Calculated properties

Task: estimate the PBE0-D3(BJ) on r2SCAN+rVV10 geometries result for the reaction Si-O + H2O → Si-OH + H-O of one molecule with one Si-O bond in amorphous Y2Si2O7 network (typical-bond average, N = 2) (remark: barely checked against measurements; a learned potential made the glass; probably about 0.2 eV too low, to judge by coupled cluster on molecules; the search is unsure in glasses with a metal; many such bonds gave no path; the molecule may have easier ways to react; at some sites a higher saddle may lie on the way).
Answer: ΔE‡ (relative to the separated gas molecule and glass) 1.42 eV

Q: What does RPBE give for O sitting interstitially at the (211) twin boundary in WSi2 (C11b structure) (A = 0.85 nm² per solute) (remark: not checked against measurements)?
A: The solute-induced change in the work of separation per solute atom in the Rice-Wang model, lowest-energy site on either fracture surface (negative = embrittling) is -3.27 eV.

Task: estimate the rev-vdW-DF2 result for the reaction CH3C(O)CH2O* + O* → CH2C(O)CH2O* + OH* on Cu(111).
Answer: C–H distance in the transition state, breaking bond 1.39 Å, H-O separation at the saddle point for the nascent bond 1.24 Å, abs(ν_imag) at the TS, rigid slab 1138 cm^-1, total net Bader charge of the adsorbed species in the TS geometry -1.65 e and zero-point energy contribution to the forward activation barrier -0.12 eV

Task: estimate the transition-state theory on HSE06-D3(BJ)//r2SCAN+rVV10 result for butanethiol adsorbed on Cl-covered m-HfO2(-111) (terminal: 2.3 nm⁻², bridging: 6.9 nm⁻²) (simulation cell cross-section 1.31 nm²) (remark: not checked against measurements; includes the strain of a crowded layer).
Answer: activation energy of non-dissociative desorption at 250 °C (Arrhenius) 0.54 eV, lg(k_des/s⁻¹), molecular desorption, T = 150 °C 10.5, lg(k_des/s⁻¹), molecular desorption, T = 250 °C 11.7, lg(k_des/s⁻¹), molecular desorption, T = 350 °C 12.5 and lg(k_des/s⁻¹), molecular desorption, T = 450 °C 13.1

Task: estimate the HSE06 hybrid DFT result for a Pb atom occupying a Hf lattice site (Pb_Hf) in ordered Hf0.5Zr0.5O2 (P-1, No. 2) (ordered alloy) (remark: this charge state isn't settled).
Answer: r_min(Pb–O), charge state q = +2 2.07 Å, off-centre displacement of the Pb atom at charge +2 0.15 Å, r_min(Pb–O), charge state q = 0 2.10 Å, off-centre displacement of the Pb atom at charge 0 0.04 Å, r_min(Pb–O), charge state q = -2 2.24 Å and off-centre displacement of the Pb atom at charge -2 0.11 Å

Q: What does rev-vdW-DF2 give for H loss from Ta(NH3)I2* to give Ta(NH2)I2* and H* on the N-terminated (10-11) facet of epsilon-TaN (remark: the barrier may be too low, as DFT didn't follow the whole path; the barrier may be far too high, as the path may not begin at the reactant's lowest pose)?
A: The N–H distance in the transition state, breaking bond is 1.42 Å, the abs(ν_imag) at the TS, rigid slab is 1266 cm^-1, the total net Bader charge of the adsorbed species in the TS geometry is -0.22 e and the zero-point energy contribution to the forward activation barrier is -0.17 eV.

Task: estimate the r2SCAN ΔSCF on r2SCAN+rVV10 geometries result for a C atom (bonded to 2 O and C) of intact adsorbed CF3COOH on Ru(0001), with a quarter layer of O in hcp hollows (2×2) (coverage 0.99 per nm²) (remark: not checked against measurements).
Answer: C 1s binding energy shift with respect to C bound to 2 O and another C in gaseous CF3COOH (adsorbate-free surface's work function added) -3.51 eV, initial-state (IS) contribution to the C 1s core-electron binding energy (CEBE) shift from C coordinated by 2 O and one C in gaseous CF3COOH, corrected by adding the adsorbate-free substrate's work function 0.75 eV and ΔBE_final-state(C 1s) relative to C bonded to 2 O and C in CF3COOH(g) after adding Φ of the adsorbate-free surface -4.26 eV

Task: estimate the r2SCAN meta-GGA result for a Zn atom (with a share of the trapped electrons; neighbours O at 2.02, 2.05 and 2.08 Å; nearest metal Ga at 2.50 Å; 1.48 Å from the defect) at an O vacancy (charge 0; the missing O was bonded to 1 Ga and 2 Zn; nearest metals Ga at 1.5 Å, Zn at 1.5 Å, Zn at 2.2 Å, Ga at 3.2 Å and Ga at 3.6 Å) in amorphous form of InGaZnO4 (remark: not checked against measurements; a learned potential made the glass; with the core hole its sign may differ).
Answer: initial-state ΔBE(Zn 1s) vs. the Zn mean in the defect-free film 0.63 eV and initial-state contribution to the Zn 1s binding energy shift, referenced to the same atom with no defect present 0.92 eV

Task: estimate the PBEsol ΔSCF on r2SCAN+rVV10 geometries result for a surface Al atom (bonded to 6 Ru and Al, and to F of the adsorbate; 0.2 Å above the adsorbate-free surface's top heavy atom; one of 2 alike) beside intact adsorbed WF6 on clean (110)-oriented RuAl surface (adsorbate coverage of 1.00 per nm²) (remark: its lab check passed, but had no case like this; partly dissociated, with a bond stretched by over 18%; its calibration, in a metal, may not carry over; at best metastable, as a reacted form is lower).
Answer: binding energy Eb of the aluminum 2p3/2 level with respect to the Fermi energy after calibration to one experimental line 72.44 eV

Q: What does ωB97X-D3(BJ) give for gaseous C3F3⁻ (singlet, anion of: trifluoropropargyl radical)?
A: The zero-point vibrational energy is 0.546 eV, the lowest harmonic frequency is 104 cm^-1 and the ω_max (harmonic) is 1995 cm^-1.

Task: estimate the RPBE//r2SCAN+rVV10 result for the reaction O-AlCl2* + OH → O-AlCl(OH)* + Cl (ligand's substitution by a radical; following O-H* + AlCl3 → O-AlCl2* + HCl; the grafted Al is bonded to one O and one OH of the surface) on (101)-oriented alpha-cristobalite SiO2 with a silanol number of 4.9 OH/nm2 (all single silanols) (slab area 1.63 nm² per cell) (remark: not checked against measurements; an electron probably moves on adsorption; the surface has already gained unpaired spins).
Answer: activation energy Ea measured from the adsorbed state 0.36 eV and overall kinetic barrier (largest E_later − E_earlier over all pairs of states, counting desorption) 0.36 eV

Q: What does HSE06 hybrid DFT give for an O dangling bond (backed by one Si) near the interface of SiO2 on Si(001) (4.0 Å deep in a-SiO2, measured from interface 1) (remark: one site in one model; shallow levels aren't counted; a metastable neutral radical may be missing)?
A: The stable defect charge state q from VBM to CBM of Si is -1 e.

Q: What does r2SCAN+rVV10 give for wz-GaN with a cation-site La concentration of 8.33% ((0001)-oriented film at -2% biaxial strain, single Ga44La4N48 special quasirandom structure)?
A: The cell volume normalized per cation site is 23.33 Å³, the lattice constant ratio (c/a) is 1.670, the average internal parameter u is 0.3728 and the σ∥ (mean in-plane stress, tensile positive) is -7.9 GPa.

Task: estimate the rev-vdW-DF2 result for gaseous NbCl5 in the saturated vapor over solid Nb2Cl10 (molecular solid, space group: P21/c, formula units per primitive cell: 2) (remark: this method missed its lab check on differences between like compounds; melting and decomposition are ignored; this functional's sublimation energies depend on the pseudopotentials).
Answer: mole fraction at the temperature giving a vapor pressure of 1 Torr 1

Q: What does HSE06 on r2SCAN+rVV10 geometries give for HfO2 in the polar orthorhombic phase (space group Pca2_1, No. 29) with uncompensated V_O on 3.12% of O sites ((001) film at 0% biaxial strain, Hf32O62 cell, uniform polarization reversal with oxygen crossing the cation planes, through Pbcm) (remark: not checked against measurements)?
A: The polarization switching barrier is 183.2 meV per formula unit.

Q: What does rev-vdW-DF2 give for Rh(cyclo[C(CH2)CHCHCHCH])(chd) adsorbed on Rh(111) (chd: 1,3-cyclohexadiene) (remark: this method missed its lab check)?
A: The formation energy E_f with respect to solid rhodium and gaseous CH4 and H2 is 10.01 eV.